DFT results

According to DFT (PBEsol), InGa2PAs2 in Imm2 (-3% biaxial strain in the (001) plane) has an orientationally averaged effective hole mass (harmonic average) of 0.075 m₀, a strain-induced change in total energy of 15.04 meV/atom and a mean in-plane stress σ_∥ (positive = tensile) of -3.483 GPa.
According to DFT (PBEsol), SnGeSi2O8 in Immm has an orientationally averaged effective hole mass (harmonic average) of 1.300 m₀.
According to DFT (PBE), Ti₂PbSrO₆ in Fm-3m, No. 225 (remark: doubtful) has an orientationally averaged effective hole mass (harmonic average) of 1.424 m₀.
At the DFT (PBE) level, BaNb2Bi2O11 in R-3m (remark: doubtful) shows an orientationally averaged effective hole mass (harmonic average) of 4.746 m₀.